Calculated properties

When the second transition state in the aqueous cleavage of the Ta-N bond of TaO(OH)2-NHTaO(OH)2 (a cluster model of the oxidised surface of a nitride of Ta) by HO2⁻ (keeping its O-O bond) (3 further explicit waters, etchant at 1 mol/L, a path on which the metal first binds the new group; at this point: Ta-N breaks) is calculated with ωB97M-V/SMD//B3LYP-D4, the Ta-N Wiberg bond order (bond to the leaving group) is 0.04, the IAO-derived charge of the tantalum center is 1.89 e and the intrinsic atomic orbital (IAO) charge of the departing nitrogen is -0.93 e.
When the first intermediate in the aqueous cleavage of the Ta-N bond of TaO(OH)2-NHTaO(OH)2 (a cluster model of the oxidised surface of a nitride of Ta) by H2O2 (keeping its O-O bond) (3 further explicit waters, etchant at 1 mol/L, a path on which the metal first binds the new group; at this point: with the bond whole and a new group other than water on the metal) is calculated with ωB97M-V/SMD//B3LYP-D4, the Ta-N Wiberg bond order (bond to the leaving group) is 0.40, the IAO-derived charge of the tantalum center is 1.89 e and the intrinsic atomic orbital (IAO) charge of the departing nitrogen is -0.96 e.
When the intermediate in the aqueous cleavage of the Ta-N bond of TaO(OH)2-NHTaO(OH)2 (a cluster model of the oxidised surface of a nitride of Ta) by HF2⁻ (3 further explicit waters, etchant at 1 mol/L, a path on which the metal first binds the new group; at this point: with the bond whole and a new group other than water on the metal) is calculated with ωB97M-V/SMD//B3LYP-D4, the Ta-N Wiberg bond order (bond to the leaving group) is 0.46, the IAO-derived charge of the tantalum center is 2.00 e, the intrinsic atomic orbital (IAO) charge of the departing nitrogen is -0.95 e and the new-bond Ta–F Wiberg index is 0.60.